{"compound": "C8H22MnSi2", "space_group": "P-1", "method": "r²SCAN+rVV10", "maximum spin moment within an atomic sphere [μB]": 3.90}
{"compound": "CdF6NaY", "space_group": "P3", "method": "HSE06", "calculated bandgap [eV]": 7.47}
{"compound": "InTi5Se8", "space_group": "C2/m", "method": "r²SCAN", "formation energy per atom [eV per atom]": -1.25}
{"compound": "NiP2Si", "space_group": "P-4m2", "method": "r²SCAN", "stiffness coefficient c11 [GPa]": 181, "stiffness coefficient c12 [GPa]": 57.0, "stiffness coefficient c13 [GPa]": 101, "stiffness coefficient c33 [GPa]": 195, "stiffness coefficient c44 [GPa]": 56.8, "stiffness coefficient c66 [GPa]": 30.6}